Computed values

formula, case, theory, Ge-Si Wiberg bond order (bond to the leaving group), intrinsic atomic orbital charge on the central Ge [e], intrinsic atomic orbital charge on the leaving Si [e], Ge-O Wiberg bond order (forming bond)
"TS2, oxidation of Ge-Si by H2SO5 in water, cluster GeH2(OH)-SiH3 (model of SiGe)", "3 further explicit waters, etchant at 1 mol/L, its parts already together, multistep oxidation; at this point: Ge-O forms, Ge-Si breaks, O-O breaks and H transfer", ωB97M-V/SMD//B3LYP-D4, 0.70, 0.52, 0.69, 0.14
"second transition state in the aqueous oxidation of the Ge-Si bond of Ge(OH)2-Si on an edge of a ten-atom cage cut from silicon and capped with H, as on a (100) face, with Si elsewhere (a cluster model of SiGe) by HO2⁻", "3 further explicit waters, etchant at 1 mol/L, multistep oxidation; at this point: Ge-O forms, Ge-Si breaks and O-O breaks", ωB97M-V/SMD//B3LYP-D4, 0.34, 0.66, 0.57, 0.17